DFT results

We ran r2SCAN on r2SCAN+rVV10 geometries on a surface Si atom (bonded to 3 Si, and to V of the adsorbate; level with the adsorbate-free surface's top heavy atom) beside the adsorbed product of the step Si-H* + VO(OiPr)3 → Si-VO(OiPr)2* + iPrOH on Si(100)-(2×1), with one H on each dimer atom (coverage 0.85 per nm²) (remark: the product may have lower forms) and found that its ground-state Bader charge of Si is -0.03 e and its net Bader charge of the core-ionized silicon atom, core-hole charge included is -1.30 e.